hexagonal Sc3Si5 in P-62m; r2SCAN+rVV10; shear modulus μ: 81 GPa; elastic modulus: 193 GPa
chalcopyrite CuGaTe2 in I-42d; PBEsol; shear modulus μ: 27 GPa; elastic modulus: 69 GPa [measured: Young's modulus 60.4 GPa (chalcopyrite, ultrasound)]
DyCrO4 zircon; r2SCAN+U; shear modulus μ: 52 GPa; elastic modulus: 139 GPa
monoclinic Ba5CrN5 in C2/m; r2SCAN; shear modulus μ: 18 GPa; elastic modulus: 46 GPa
monoclinic GdWO4Cl in C2/m; r2SCAN+U; shear modulus μ: 20 GPa; elastic modulus: 55 GPa
cubic LaYPd4 in F-43m; r2SCAN; shear modulus μ: 36 GPa; elastic modulus: 99 GPa
cubic FeCo7 in Im-3m; r2SCAN; shear modulus μ: 108 GPa; elastic modulus: 275 GPa
monoclinic InSbSe in Pm; r2SCAN; shear modulus μ: 9 GPa; elastic modulus: 22 GPa